According to r2SCAN, an O atom (bonded to 2 In, 1 Ga and 1 Zn; 3.71 Å from the defect) at interstitial H (charge -1; as H on metal; nearest metals In at 1.9 Å, In at 1.9 Å, In at 2.9 Å, Zn at 3.3 Å and Ga at 3.4 Å) in amorphous In-Ga-Zn oxide (In:Ga:Zn = 2:1:1) (remark: such values missed their lab check; a learned potential made the glass; usually not the lowest form at this charge) has a ¹⁷O quadrupole coupling constant (C_Q) of 3.10 MHz and an EFG asymmetry parameter η of 0.07.
According to LAK on r2SCAN geometries, an O atom (bonded to 2 Ga at 1.80 to 1.82 Å) in amorphous In-Ga-Zn oxide (In:Ga:Zn = 1:3:2) (defect-free, quenched sample 7) (remark: such values missed their lab check; a learned potential made the glass) has a ¹⁷O quadrupole coupling constant (C_Q) of 5.61 MHz.
At the HSE06 on r2SCAN geometries level, an O atom (bonded to 4 Zn; 3.05 Å from the defect) at interstitial H (charge -1; as H on metal; nearest metals Zn at 1.6 Å, Zn at 1.7 Å, Zn at 2.4 Å, Zn at 2.6 Å and Zn at 3.1 Å) in amorphous In-Zn-O with In:Zn = 1:5 (remark: such values missed their lab check; a learned potential made the glass; usually not the lowest form at this charge; the sign means little, as η is near 1) shows a ¹⁷O quadrupole coupling constant (C_Q) of -2.08 MHz.
At the r2SCAN level, an O atom (bonded to 3 In and 1 Ga at 2.00 to 2.26 Å) in a-In–Ga–Zn–O with cation ratio In:Ga:Zn = 3:2:1 (non-defective cell, melt-quench realization 1) (remark: such values missed their lab check; a learned potential made the glass) shows a ¹⁷O quadrupole coupling constant (C_Q) of -2.95 MHz and an EFG asymmetry parameter η of 0.37.
According to r2SCAN, an O atom (bonded to 3 Ga; 3.09 Å from the defect) at interstitial H (charge -1; as a hydroxyl; nearest metals Ga at 2.6 Å, Ga at 2.6 Å, Ga at 2.7 Å, Ga at 2.8 Å and Ga at 2.8 Å) in amorphous In-Ga oxide (In:Ga = 1:5) (remark: such values missed their lab check; a learned potential made the glass; metals trap two of the electrons, and in HSE06 such forms are almost never as stable as charge +1; includes a lasting rearrangement of the glass) has a ¹⁷O quadrupole coupling constant (C_Q) of -3.91 MHz and an EFG asymmetry parameter η of 0.70.
According to LAK on r2SCAN geometries, an O atom (bonded to 2 In, 1 Ga and 1 Zn at 1.88 to 2.26 Å) in low-density a-InGaZnO4 (ρ = 5.53 g/cm³) (non-defective cell, melt-quench realization 5) (remark: such values missed their lab check; a learned potential made the glass; the sign means little, as η is near 1) has a ¹⁷O quadrupole coupling constant (C_Q) of 2.86 MHz.
According to r2SCAN, an O atom (bonded to 4 In; 3.31 Å from the defect) at interstitial H (charge -1; as a hydroxyl; nearest metals Zn at 2.5 Å, Zn at 2.6 Å, Zn at 2.7 Å, In at 2.8 Å and Zn at 3.0 Å) in amorphous In-Zn-O with In:Zn = 1:1 (remark: such values missed their lab check; a learned potential made the glass; it may ionize in a larger cell; metals trap two of the electrons, and in HSE06 such forms are almost never as stable as charge +1; includes a lasting rearrangement of the glass) has a ¹⁷O quadrupole coupling constant (C_Q) of 2.25 MHz and an EFG asymmetry parameter η of 0.44.
At the HSE06 on r2SCAN geometries level, an O atom (bonded to 3 In and 1 Zn at 1.88 to 2.28 Å) in a-In–Ga–Zn–O with cation ratio In:Ga:Zn = 3:1:2 (non-defective cell, melt-quench realization 6) (remark: such values missed their lab check; a learned potential made the glass) shows a ¹⁷O quadrupole coupling constant (C_Q) of -3.06 MHz.
At the r2SCAN level, an O atom (bonded to 3 In and 1 Zn; to 2 In and 1 Zn without the defect; 3.90 Å from the defect) at an O vacancy holding two H (charge +2; as one H on metal and a hydroxyl; the missing O was bonded to 2 In and 2 Zn; nearest metals In at 2.2 Å, In at 2.6 Å, Zn at 2.7 Å, Zn at 3.0 Å and In at 3.8 Å) in a-In–Ga–Zn–O with cation ratio In:Ga:Zn = 2:1:2 (remark: such values missed their lab check; a learned potential made the glass; the structure isn't a minimum in HSE06) shows a ¹⁷O quadrupole coupling constant (C_Q) of 5.83 MHz and an EFG asymmetry parameter η of 0.63.
According to r2SCAN, an O atom (neighbours Ga at 1.82 Å (which has 4 O), Ga at 1.84 Å (4 O), Ga at 2.04 Å (4 O); 2.53 Å from the defect) at an O vacancy holding two H (charge 0; as two H on metals; the missing O was bonded to 3 Ga; nearest metals Ga at 1.8 Å, Ga at 1.8 Å, Ga at 2.5 Å, Ga at 3.1 Å and Ga at 3.5 Å) in Ga2O3 in the amorphous state (remark: such values missed their lab check; a learned potential made the glass) has a ¹⁷O quadrupole coupling constant (C_Q) of 5.49 MHz and an EFG asymmetry parameter η of 0.75.
According to LAK on r2SCAN geometries, an O atom (bonded to 2 In and 1 Ga; to 3 In and 1 Ga without the defect; 2.41 Å from the defect) at an O vacancy (charge +2; the missing O was bonded to 2 In and 1 Ga; nearest metals Ga at 2.5 Å, In at 2.5 Å, In at 2.6 Å, Ga at 2.7 Å and In at 3.4 Å) in amorphous In-Ga-O with In:Ga = 1:1 (remark: such values missed their lab check; a learned potential made the glass) has a ¹⁷O quadrupole coupling constant (C_Q) of 4.75 MHz.
According to r2SCAN, an O atom (bonded to 3 In; to 4 In without the defect; 2.83 Å from the defect) at an O vacancy holding two H (charge +2; as one H on metal and a hydroxyl; the missing O was bonded to 1 In and 2 Ga; nearest metals In at 1.8 Å, Ga at 1.8 Å, Ga at 2.7 Å, Ga at 2.9 Å and Ga at 3.5 Å) in amorphous In-Ga-O with In:Ga = 3:1 (remark: such values missed their lab check; a learned potential made the glass) has a ¹⁷O quadrupole coupling constant (C_Q) of 4.16 MHz and an EFG asymmetry parameter η of 0.07.
According to LAK on r2SCAN geometries, an O atom (bonded to 4 In at 2.14 to 2.28 Å) in amorphous In-Ga-Zn oxide (In:Ga:Zn = 3:1:1) (defect-free, quenched sample 2) (remark: such values missed their lab check; a learned potential made the glass) has a ¹⁷O quadrupole coupling constant (C_Q) of 2.13 MHz.
According to LAK on r2SCAN geometries, an O atom (bonded to 3 In; 2.75 Å from the defect) at an O vacancy holding one H (charge -1; as H on metal; the missing O was bonded to 3 In; nearest metals In at 1.4 Å, In at 1.9 Å, In at 2.3 Å, In at 3.1 Å and In at 3.8 Å) in In2O3 in the amorphous state (remark: such values missed their lab check; a learned potential made the glass; metals trap two of the electrons, and in HSE06 such forms are almost never as stable as charge +1) has a ¹⁷O quadrupole coupling constant (C_Q) of 3.95 MHz.
At the HSE06 on r2SCAN geometries level, an O atom (bonded to 4 In at 2.09 to 2.45 Å) in a-In–Ga–Zn–O with cation ratio In:Ga:Zn = 5:1:6 (non-defective cell, melt-quench realization 3) (remark: such values missed their lab check; a learned potential made the glass) shows a ¹⁷O quadrupole coupling constant (C_Q) of -2.66 MHz.
According to LAK on r2SCAN geometries, an O atom (bonded to 3 Ga; 3.75 Å from the defect) at interstitial H (charge +1; as a hydroxyl; nearest metals Ga at 2.3 Å, Ga at 2.4 Å, Zn at 2.4 Å, Ga at 2.7 Å and Ga at 2.8 Å) in amorphous Ga-Zn-O with Ga:Zn = 5:1 (remark: such values missed their lab check; a learned potential made the glass) has a ¹⁷O quadrupole coupling constant (C_Q) of 5.33 MHz.
According to r2SCAN, an O atom (bonded to 1 In and 2 Ga; 3.39 Å from the defect) at interstitial H (charge +1; as a hydroxyl; nearest metals Ga at 2.4 Å, Zn at 2.5 Å, Ga at 2.5 Å, Ga at 2.8 Å and In at 2.9 Å) in a-In–Ga–Zn–O with cation ratio In:Ga:Zn = 2:2:1 (remark: such values missed their lab check; a learned potential made the glass; includes a lasting rearrangement of the glass) has a ¹⁷O quadrupole coupling constant (C_Q) of 5.27 MHz and an EFG asymmetry parameter η of 0.16.
At the HSE06 on r2SCAN geometries level, an O atom (bonded to 2 In and 2 Zn; 3.00 Å from the defect) at an O vacancy (charge 0; the missing O was bonded to 4 Zn; nearest metals Zn at 1.6 Å, Zn at 1.7 Å, Zn at 1.8 Å, Zn at 1.9 Å and Zn at 2.7 Å) in a-In–Ga–Zn–O with cation ratio In:Ga:Zn = 1:3:6 (remark: such values missed their lab check; a learned potential made the glass) shows a ¹⁷O quadrupole coupling constant (C_Q) of 2.82 MHz.
According to LAK on r2SCAN geometries, an O atom (bonded to 2 In and 1 Ga; 3.37 Å from the defect) at an O vacancy (charge 0; the missing O was bonded to 1 In and 2 Ga; nearest metals In at 1.6 Å, Ga at 1.7 Å, Ga at 2.1 Å, Ga at 3.5 Å and Ga at 3.7 Å) in amorphous In-Ga-Zn oxide (In:Ga:Zn = 1:2:1) (remark: such values missed their lab check; a learned potential made the glass) has a ¹⁷O quadrupole coupling constant (C_Q) of 4.70 MHz.
At the LAK on r2SCAN geometries level, an O atom (bonded to 1 In, 1 Ga and 2 Zn; 3.56 Å from the defect) at interstitial H (charge +1; as a hydroxyl; nearest metals Ga at 2.4 Å, Zn at 2.8 Å, In at 2.8 Å, In at 3.4 Å and In at 3.5 Å) in amorphous In-Ga-Zn oxide (In:Ga:Zn = 2:3:1) (remark: such values missed their lab check; a learned potential made the glass) shows a ¹⁷O quadrupole coupling constant (C_Q) of -4.00 MHz.
According to r2SCAN, an O atom (bonded to 2 In and 2 Zn at 1.92 to 2.13 Å) in a-In–Ga–Zn–O with cation ratio In:Ga:Zn = 4:2:3 (non-defective cell, melt-quench realization 2) (remark: such values missed their lab check; a learned potential made the glass) has a ¹⁷O quadrupole coupling constant (C_Q) of -0.85 MHz and an EFG asymmetry parameter η of 0.26.
At the r2SCAN level, an O atom (bonded to 2 Ga and 2 Zn; 2.80 Å from the defect) at interstitial H (charge +1; as a hydroxyl; nearest metals Zn at 2.3 Å, Ga at 2.4 Å, Ga at 2.8 Å, Zn at 3.0 Å and Zn at 3.1 Å) in amorphous Ga-Zn-O with Ga:Zn = 1:2 (remark: such values missed their lab check; a learned potential made the glass; includes a lasting rearrangement of the glass) shows a ¹⁷O quadrupole coupling constant (C_Q) of -2.64 MHz and an EFG asymmetry parameter η of 0.73.
At the HSE06 on r2SCAN geometries level, an O atom (of a hydroxyl; neighbours Ga at 1.90 Å (which has 4 O), Zn at 2.14 Å (4 O), Zn at 2.33 Å (4 O); H at 0.989 Å; 0.99 Å from the defect) at interstitial H (charge +1; as a hydroxyl; nearest metals Ga at 2.4 Å, Ga at 2.6 Å, Zn at 2.6 Å, Zn at 2.6 Å and Zn at 2.6 Å) in amorphous Ga-Zn oxide (Ga:Zn = 1:1) (remark: such values missed their lab check; a learned potential made the glass; includes a lasting rearrangement of the glass) shows a ¹⁷O quadrupole coupling constant (C_Q) of -5.36 MHz and an EFG asymmetry parameter η of 0.12.
According to r2SCAN with semicore states, an O atom (bonded to 3 In at 2.19 to 2.25 Å) in amorphous In-Ga-Zn oxide (In:Ga:Zn = 10:1:1) (defect-free, quenched sample 4) (remark: such values missed their lab check; a learned potential made the glass) has a ¹⁷O quadrupole coupling constant (C_Q) of 4.57 MHz.